Task: estimate the rSCAN result for cubic perovskite barium titanate (remark: doubtful: it includes the strain energy of another functional's geometry).
Answer: energy relative to the Amm2 structure 4.63 meV/atom